Computed values

Task: estimate the r2SCAN ΔSCF result for selenium replacing arsenic neighboring carbon replacing arsenic in gallium arsenide (charge 0, atom: Se with 4 Ga at 2.54 to 2.69 Å, part of the defect) (remark: such values missed their lab check, which had only other elements; one k-point can split like atoms by about 0.3 eV).
Answer: core-level Se 3d binding-energy shift (relative to Se on As's site at charge +1) -0.34 eV, initial-state part of the Se 3d shift (relative to Se on As's site at charge +1) -0.34 eV and final-state (screening) part of the Se 3d shift (relative to Se on As's site at charge +1) 0.00 eV

Task: estimate the r2SCAN on HSE06 geometries result for gallium replacing aluminum neighboring carbon replacing aluminum in sapphire (alumina) (charge 0, spin 1/2, about C1 symmetry, nucleus: O with 1 C at 1.39 Å and 3 Al at 1.97 to 2.18 Å, 1.39 Å from the atom with the most spin) (remark: this charge is never the stable one).
Answer: quadrupole coupling eQVzz/h of ¹⁷O -9.12 MHz and net spin on the atom (in its Voronoi cell) 0.064 electrons

Q: What does LAK on r2SCAN geometries give for an O atom (bonded to 1 In and 2 Zn; 2.61 Å from the defect) at interstitial H (charge -1; as H on metal; nearest metals Zn at 1.6 Å, In at 2.2 Å, Zn at 2.4 Å, Zn at 3.1 Å and In at 3.3 Å) in amorphous In-Zn mixed oxide with a molar In-to-Zn ratio of 1:2 (remark: such values missed their lab check; a learned potential made the glass; usually not the lowest form at this charge)?
A: The quadrupole coupling C_Q of ¹⁷O is 3.58 MHz.

Q: What does ωB97M-V/SMD//B3LYP-D4 with no outer waters give for the aqueous conversion of [Ce(C2H3O2)3(H2O)4] (distorted tricapped trigonal prismatic, doublet, ligand bound by 5 carboxyl O) to [Ce(C2H3O2)3(H2O)5] (square antiprismatic, doublet, ligand bound by 3 carboxyl O) (balanced by liquid water; ligand, in any protonation state: acetate) (remark: not checked against measurements)?
A: The standard Gibbs energy change at 25 °C is 10.7 kJ/mol.